{"compound": "Ti₅Mo₅Ge₃Si₃", "space_group": "Cm, no. 8", "system": "neutral Ti antisite on the Mo site (4-fold site), supercell size: 32 atoms", "method": "r2SCAN+SOC", "density of states within about 0.4 eV of the Fermi level [states/eV per atom]": 0.477}
{"compound": "LaAu₂Zn₂ intermetallic", "space_group": "I4/mmm, no. 139", "system": "substitutional In impurity at the Zn site, sublattice concentration 1/10", "method": "r2SCAN-L", "density of states within about 0.4 eV of the Fermi level [states/eV per atom]": 0.566}
{"compound": "ferrosoferric oxide (Fe₃O₄)", "space_group": "Amm2, no. 38", "system": "substitutional Be impurity at the Fe site (site 1 of 2), sublattice concentration 1/18", "method": "r2SCAN", "density of states within about 0.4 eV of the Fermi level [states/eV per atom]": 0.220, "spin polarisation near the Fermi level [%]": 1.26, "net spin moment of the cell [μB]": 4.002, "largest spin moment on one atom [μB]": 3.927}
{"compound": "Ge₇C", "space_group": "Pmm2, no. 25", "system": "substitutional P impurity at the Ge site (site 2 of 5), 14.3% P-doped", "method": "r2SCAN", "density of states within about 0.4 eV of the Fermi level [states/eV per atom]": 0.191}